Computed values

HSE06 hybrid DFT run on C16H12K2O6 [P2_1/c, monoclinic], Cl_O, 4e (0.08, 0.66, 0.32) finished: (+1/0) charge transition level above the VBM = 2.78 eV, donor ionization energy (+1/0) = 1.92 eV
r2SCAN meta-GGA run on SrZnAsF [P4/nmm, tetragonal], (102)-oriented surface, outermost layer ZnF, subsurface As, from the bulk band edges finished: electron affinity (EA) = 2.6 eV
HSE06 hybrid DFT run on BaHfSi3O9 [P-6c2], Al on Si's site (remark: further charges may be stable) finished: acceptor ionization energy (0/-1) = 0.99 eV, (0/-1) charge transition level below the CBM = 5.49 eV
r2SCAN meta-GGA run on NdPO4 (neodymium(III) phosphate) [P6_222, hexagonal], (10-10)-oriented surface, outermost layer 2 O, subsurface NdP, from the bulk band edges (remark: 4f levels left out) finished: electron affinity (EA) = 1.8 eV
r2SCAN+rVV10 with HSE06 band edges run on Cs3Tb2DyS6 [C2/m], Tb vacancy (remark: further charges may be stable; 4f levels left out) finished: (+3/+1) charge transition level above the VBM = 0.50 eV, (+3/+1) charge transition level below the CBM = 2.50 eV, (+1/-2) charge transition level above the VBM = 1.19 eV, (+1/-2) charge transition level below the CBM = 1.80 eV, (-2/-3) charge transition level above the VBM = 1.51 eV, (-2/-3) charge transition level below the CBM = 1.48 eV
r2SCAN+rVV10 with HSE06 band edges run on Ag3NbSe2S2 [Cmm2, orthorhombic], W_Nb, optimal growth conditions for forming the defect finished: formation energy in the +1 charge state with the Fermi level at the valence band maximum = 0.79 eV, formation energy in the 0 charge state with the Fermi level at the valence band maximum = 1.88 eV, formation energy in the -1 charge state with the Fermi level at the valence band maximum = 3.90 eV
r2SCAN+rVV10 with HSE06 band edges run on AgZn2InTe4 [I-42m, tetragonal], Li_Zn, optimal growth conditions for forming the defect finished: formation energy in the 0 charge state with the Fermi level at the valence band maximum = 0.66 eV, formation energy in the -1 charge state with the Fermi level at the valence band maximum = 0.71 eV
r2SCAN meta-GGA run on ScCu4Sn [F-43m, cubic], pair of Sc_Sn and Sn_Sc antisite defects, charge: 0 finished: swap energy ΔE_swap for two nearby atoms = 0.25 eV
r2SCAN+rVV10 run on Cs2ThBr8 [C2/m] finished: E_form = -1.6 eV per atom
r2SCAN+rVV10 run on NbOF3 (niobium oxide trifluoride) [Cmcm, orthorhombic] finished: d_interlayer (bulk) = 4.09 angstrom, shortest interlayer contact = 2.82 angstrom
r2SCAN meta-GGA run on Zr2PdH2 [I4/mmm, tetragonal], (101)-oriented surface, outermost layer Pd, subsurface H and, on the other side, outermost layer H, subsurface Zr finished: γ_avg = 1.73 J m⁻², average isotropic surface stress (positive = tensile) = 1.9 N/m
r2SCAN meta-GGA run on A-type lanthanum(III) oxide, N_O-Si_La associate (remark: the host may rearrange around N_O(+2)) finished: binding energy of the complex (N_O⁺² + Si_La⁺¹ -> (N_O-Si_La)⁺³, isolated defects minus complex) = 0.65 eV
r2SCAN+rVV10 with HSE06 band edges run on ordered Cd0.5Zn0.5Te [Cm, monoclinic], V_Cd, Wyck. 2a, frac. coords. 0.24 0 0.74, most defect-favoring growth limit finished: formation energy in the +2 charge state with the Fermi level at the valence band maximum = 1.68 eV, formation energy in the +1 charge state with the Fermi level at the valence band maximum = 1.96 eV, formation energy in the 0 charge state with the Fermi level at the valence band maximum = 1.84 eV, formation energy in the -1 charge state with the Fermi level at the valence band maximum = 2.04 eV, formation energy in the -2 charge state with the Fermi level at the valence band maximum = 2.53 eV
r2SCAN+rVV10 run on SnP2S6 [R3] finished: exfoliation energy (E_exf) = 15.9 meV Å⁻², per-atom exfoliation energy = 55 meV atom⁻¹, monolayer IP = 6.52 eV
r2SCAN with HSE06 band edges run on beta-Cs2I4O11, O_i finished: number of unpaired electrons in the +2 charge state = 2, number of unpaired electrons in the +1 charge state = 1, number of unpaired electrons in the 0 charge state = 0.00, number of unpaired electrons in the -2 charge state = 0.00
HSE06 hybrid DFT run on InP (indium monophosphide), Mg_In-Se_P associate (remark: shallow levels aren't counted) finished: most favorable charge state for all E_F from VBM to CBM = 0 e